crystal	case	method	result
gaseous W(SiH3)Cl4	-	ωB97X-D3(BJ)	μ_tot 1.58 D
pair of neutral Si and W atoms in vacuum	lowest-energy state found, μ > 0 for W(δ+) polarity	scalar-relativistic r2SCAN	dipole moment at R = 0.6 Å 4.22 D; dipole moment at R = 0.7 Å 3.69 D; dipole moment at R = 0.8 Å 2.65 D; dipole moment at R = 0.9 Å 1.89 D; dipole moment at R = 1 Å 1.53 D; dipole moment at R = 1.1 Å 1.80 D
gaseous SiF(OH)3	-	PBE0-D3(BJ)	molecular dipole 2.11 D; energy of the highest-lying occupied molecular orbital -9.53 eV; calculated ΔE_HOMO-LUMO 8.94 eV; zero-point correction 122.2 kJ/mol; standard molar entropy S°_m(298 K) 337 J/(mol K); harmonic frequency of the mode with the highest IR intensity 1011 1/cm
gaseous Ru(C2H4)(CO)4	name: tetracarbonyl(ethylene)ruthenium	ωB97M-V without VV10//ωB97X-D3(BJ)	μ_tot 0.84 D
pair of neutral Y and W atoms in vacuum	lowest-energy state found, μ > 0 for W(δ+) polarity	scalar-relativistic r2SCAN	dipole moment at R = 0.35 Å -1.76 D; dipole moment at R = 0.4 Å -0.05 D; dipole moment at R = 0.45 Å -1.64 D; dipole moment at R = 0.5 Å -0.52 D; dipole moment at R = 0.6 Å 1.05 D; dipole moment at R = 0.7 Å 0.92 D
gaseous IrH2F	name: fluorodihydridoiridium	ωB97M-V without VV10//ωB97X-D3(BJ)	μ_tot 2.80 D
gaseous Sn(NEt2)4	-	PBE0-D3(BJ)	molecular dipole 0.48 D; energy of the highest-lying occupied molecular orbital -5.66 eV; calculated ΔE_HOMO-LUMO 5.44 eV; zero-point correction 1459.1 kJ/mol; standard molar entropy S°_m(298 K) 787 J/(mol K); harmonic frequency of the mode with the highest IR intensity 3122 1/cm
gaseous SiCl3(OtBu)	-	PBE0-D3(BJ)	molecular dipole 2.78 D; energy of the highest-lying occupied molecular orbital -8.73 eV; calculated ΔE_HOMO-LUMO 8.34 eV; zero-point correction 347.8 kJ/mol; standard molar entropy S°_m(298 K) 455 J/(mol K); harmonic frequency of the mode with the highest IR intensity 1117 1/cm
gaseous SiF3(NH3)	name: amminetrifluorosilicon	ωB97M-V without VV10//ωB97X-D3(BJ)	μ_tot 5.85 D
pair of neutral K and Ni atoms in vacuum	lowest-energy state found, μ > 0 for Ni(δ+) polarity	scalar-relativistic r2SCAN	dipole moment at R = 1.1 Å -2.52 D; dipole moment at R = 1.2 Å -3.17 D; dipole moment at R = 1.3 Å -3.77 D; dipole moment at R = 1.4 Å -4.28 D; dipole moment at R = 1.5 Å -4.70 D; dipole moment at R = 1.6 Å -5.04 D
pair of neutral Cl and Cd atoms in vacuum	lowest-energy state found, μ > 0 for Cd(δ+) polarity	scalar-relativistic r2SCAN	dipole moment at R = 0.7 Å -0.39 D; dipole moment at R = 0.8 Å 0.47 D; dipole moment at R = 0.9 Å 0.31 D; dipole moment at R = 1 Å 0.14 D; dipole moment at R = 1.1 Å 0.03 D; dipole moment at R = 1.2 Å -0.03 D
gaseous [GaMe2(vinyl)]2	-	PBE0-D3(BJ)	molecular dipole 0.22 D; energy of the highest-lying occupied molecular orbital -7.39 eV; calculated ΔE_HOMO-LUMO 6.17 eV; zero-point correction 600.6 kJ/mol; standard molar entropy S°_m(298 K) 562 J/(mol K); harmonic frequency of the mode with the highest IR intensity 310 1/cm